[r2SCAN+rVV10] amorphous SiO₂ with a surface OH concentration of 4.1 per nm², reaction O-H* + O-Co(iPr-amd)* → (O)2Co* + HiPr-amd (later ligand exchange; following O-H* + Co(iPr-amd)2 → O-Co(iPr-amd)* + HiPr-amd; the grafted Co is bonded to one O of the surface; iPr-amd = N,N'-diisopropylacetamidinato), A = 1.45 nm² per surface cell (remark: not checked against measurements; may be largely strain; one patch of a glass that a learned potential made; the reference surface isn't in its lowest form): E_des (product) = 2.31 eV